compound	space group	theory	ωp [eV]	Fermi-surface rms average of vF [×10⁵ m/s]	bulk resistivity × electron mean free path [×10⁻¹⁶ Ω m²]	min. plasma freq. [eV]	highest plasma frequency ωp in any direction [eV]	ρλ product along the best axis [×10⁻¹⁶ Ω m²]
tetragonal AlCoZr₄	I422, tetragonal	DFT-r2SCAN	2.47	2.30	20.6	2.04	3.15	13.3
tetragonal As₂Mn₄Sc	P4₂/mnm, tetragonal	DFT-r2SCAN	1.72	2.02	36.5	1.35	1.87	30.9